Simulation summary

Q: What does PBE give for ScAlBr4Cl2 in P-1?
A: The volume is 26.6 Å³/atom.

Q: What does PBEsol give for La3Co4Sn13 in Pm-3n (remark: doubtful)?
A: The density of states within about 0.4 eV of the Fermi level is 0.409 states/eV per atom.